PaIO$_{6}$ (R$\bar{3}$, #148)
functional: DFT (PBEsol)
frequency of the most intense Raman mode above 50 cm⁻¹: 815 cm-1
dS/dΩ of the strongest Raman line with ω > 50 cm⁻¹: 1476.3 10⁻⁹ per cm and steradian
total Raman dS/dΩ (non-LO modes with ω > 50 cm⁻¹): 3022.0 10⁻⁹ per cm and steradian
contribution of the strongest Raman mode to the total peak area above 50 cm⁻¹ (without longitudinal optical modes): 49 %
maximum zone-center phonon frequency without the nonanalytic correction: 815 cm-1

magnesium chlorite (P2$_{1}$/c, #14)
functional: r2SCAN+rVV10
E$_{form}$: -0.78 eV per atom

RbInBr$_{2}$F$_{2}$ (P4/mmm, #123)
functional: DFT (r2SCAN)
volume: 26.4 Å3/atom

Ca$_{2}$P$_{2}$Se$_{6}$ (P2$_{1}$/c, #14)
functional: r2SCAN+rVV10
net magnetic moment μ: 0.00 μ_B/atom

Li4CuBeSi2 (P-6m2)
functional: isotropic Eliashberg theory in r2SCAN
isotropic Migdal–Eliashberg critical temperature: 0.0 K

SrPb$_{2}$F$_{6}$ (I4/mmm, #139)
functional: DFT (r2SCAN)
remark: without LO-TO splitting
ω$_{max}$(Γ): 343 cm-1

YRhSi$_{2}$ (Cmcm, #63)
functional: DFT (r2SCAN)
mass density: 5.83 g/cm3
energy relative to the most stable decomposition products: 30 meV per atom
cohesive energy: 5.71 eV per atom
electronic DOS g(E$_{F}$): 0.42 per eV per atom

thallium bismuth sulfide (R$\bar{3}$m, #166)
functional: r2SCAN+rVV10
wavenumber of the lowest optical phonon at the Γ point: 42 cm-1
maximum zone-center phonon frequency with LO-TO splitting: 246 cm-1

Hf$_{2}$BTe (P6$_{3}$/mmc, #194)
functional: DFT (r2SCAN)
spectral width of the hyperbolic region: 0.00 eV
C* value in CIELAB colour space: 11
CIE L*: 68
redness (a*): 9
b* (yellowness/blueness): 6
plasma energy (minimum over polarisation directions): 3.38 eV

K$_{2}$NbSbO$_{6}$ (I4/mmm, #139)
functional: HSE06, of the electrons alone, at long wavelengths
optical refractive index: 2.060
double refraction: 0.014

CsLiCl2 (C2/c)
functional: DFT (PBEsol)
E$_{form}$: -1.96 eV per atom

KHg2 (Imma)
functional: DFT (r2SCAN)
E$_{form}$: -0.30 eV per atom
experiment: formation enthalpy -20 kcal/mol (298 K)

PdP3 (Im-3)
functional: PBEsol, quasi-harmonic to first order
average linear thermal expansion coefficient at 300 K (PBEsol): 7.9 ppm/K
PBEsol mean coefficient of linear thermal expansion (CLTE) between 300 and 1000 K: 8.9 ppm/K
thermodynamic Gruneisen parameter γ$_{th}$ from PBEsol at T = 300 K: 1.33
PBEsol temperature derivative of pressure at constant volume at 300 K: 2.87 MPa/K

MgCd$_{2}$TeO$_{6}$ (R3, #146)
functional: DFT (r2SCAN)
largest principal effective mass of holes: 3.09 m₀
splitting between the top two valence bands at the VBM: 0.00 eV
smallest vertical gap to the next band up among states near the conduction band edge: 2.97 eV
closest approach in energy of the top valence band to the next lower band around the VBM: 0.00 eV
abs(E$_{c}$↑ − E$_{c}$↓): 0.00 eV
splitting between the spin-up and spin-down valence band maxima: 0.00 eV

KLiTe (P4/nmm)
functional: hybrid DFT (HSE06)
net magnetic moment μ: 0.00 μ_B/atom

LuZr$_{3}$S$_{6}$ (C2/m, #12)
functional: DFT (r2SCAN)
E$_{form}$: -1.95 eV per atom